DFT results

formula; space group; case; functional; remark; result
YVAl6; I4mm; -; DFT (PBEsol); -; lowest zone-centre optic mode frequency (negative when imaginary) 147.6 cm-1
Si4Ge3C; P-43m, No. 215; neutral C-site vacancy (V_C), 32-atom host supercell; GFN1-xTB (tight binding); -; DOS within ~0.4 eV of E_F 0.352 states/eV per atom
Al2O3; -; (0001)-oriented film, approx. thickness 11 Å, In instead of the outermost Al; DFT (PBEsol); -; electron affinity (EA) 2.49 eV
beta-Ge3N4; P63/m; (0001) surface, 6.2 Å film; DFT (PBEsol); -; electron affinity (EA) 5.04 eV
Al4In2AsP5; P3m1, No. 156; -; DFT (PBEsol); -; "ρ_calc 3.500 g/cm3; mean nearest-neighbor separation 2.408 Å; a 3.978 Å; lattice parameter c 19.64 Å; mean bond length at the As site for 4-fold coordination 2.451 Å; mean bond length at the P site for 4-fold coordination 2.442 Å"
Ga5AlAs4Sb2; P1, No. 1; -; r2SCANh; -; calculated E_g 1.23 eV
Sn3HfTe2S6; -; atomically thin sheet; DFT (r2SCAN); doubtful; electron work function 5.47 eV
Mo2Nb; P-3m1, No. 164; (10-10)-oriented surface, thickness t = 15.5 Å; r2SCAN+rVV10; doubtful: it includes the strain energy of another functional's geometry; surface energy γ 3.39 J m⁻²
alpha-Zr; P63/mmc; neutral Zr vacancy, 36-atom cell; DFT (LDA); -; DOS within ~0.4 eV of E_F 1.162 states/eV per atom
MoW2; P-3m1, No. 164; (10-10)-oriented surface, thickness t = 3.9 Å; DFT (PBEsol); -; surface energy γ 3.67 J m⁻²
TaWMo2P4; Pmm2; B substituting for P (next to 2 Mo and 4 Ta), 6.25% B; DFT (r2SCAN); -; DOS within ~0.4 eV of E_F 0.349 states/eV per atom
Cd3SSe2; P-3m1, No. 164; substitutional Sb impurity at the S site (Sb_S), 1-in-4 replacement; DFT (PBEsol); doubtful: the average over energy may be far from the value at the Fermi level itself, and can even change the other way; DOS within ~0.4 eV of E_F 0.278 states/eV per atom
Ga2Se2S; P1, No. 1; -; DFT (PBE); -; mean bond length at the S site for 2-fold coordination 2.377 Å
SnSiO4; Pmn21; (100) surface, 4.4 Å film; DFT (LDA); doubtful: it includes the strain energy of another functional's geometry; surface energy γ 2.28 J m⁻²
SnPb4Se5; R-3m, No. 166; (010)-oriented surface, thickness t = 4.3 Å; hybrid DFT (HSE06); -; ionisation energy 5.03 eV
ZnHg4Te5; Imm2, No. 44; -; optB88-vdW; doubtful: it includes the strain energy of another functional's geometry; formation energy -0.13 eV/atom